DFT results

- Ru2Pt (C2/m), under +4.5% shear between [001] and [010]: PBE DOS within ~0.2 eV of E_F 0.946 states/eV per atom
- CsTiBr3 (P6_3/mmc), uniaxial strain ∥ [1-100]: +3%, transverse dimensions constant: revPBE DOS within ~0.2 eV of E_F 0.785 states/eV per atom, near-E_F spin polarization 80.01 %, maximum atom-resolved spin moment 1.408 μ_B
- Sn3Se4Te2 (P-3m1), ε_biax = +1% in the (0001) plane: PBE+D3(BJ) (remark: doubtful: the k-mesh, or the interpolation on it, may be too coarse) DOS within ~0.2 eV of E_F 0.274 states/eV per atom
- B1 TaC: LDA DOS within ~0.2 eV of E_F 0.315 states/eV per atom, mean Fermi speed 9.533 10⁵ m/s